Calculated properties

Calculations on GeSi3C3Sn [R3m] (+1% uniaxial strain along [1-100], other dimensions held) with optB88-vdW yield a near-Fermi-level density of states (DOS, window half-width ≈ 0.2 eV) of 0.129 states/eV per atom.

Calculations on AuIn2Sb2 [P-1] (+0.75% biaxial strain in the (001) plane) with WC yield a near-Fermi-level density of states (DOS, window half-width ≈ 0.2 eV) of 0.387 states/eV per atom.

Calculations on NiFeB [No. 69] (-3% biaxial strain in the (010) plane, other dimensions held) with LDA yield a near-Fermi-level density of states (DOS, window half-width ≈ 0.2 eV) of 0.789 states/eV per atom, a spin polarization P close to the Fermi level of -13.69 % and a highest spin magnetic moment among all atomic sites of 1.742 Bohr magnetons.

Calculations on NiCoSi4 [No. 123] with LDA yield a near-Fermi-level density of states (DOS, window half-width ≈ 0.2 eV) of 0.181 states/eV per atom.